First-principles data

We ran PBEsol ΔSCF on r2SCAN+rVV10 geometries on a C atom (bonded to 3 H and N; one of 2 alike) of intact adsorbed SiH3(NMe2) on hydroxylated monoclinic HfO2(-111), with 2.3 terminal OH and 2.3 bridging OH per nm² (coverage 0.76 per nm²) (remark: its lab check passed, but had no case like this) and found that its E_B(C 1s) (adsorbate-free surface E_vac = 0, calibrated to one experimental line) is 289.85 eV.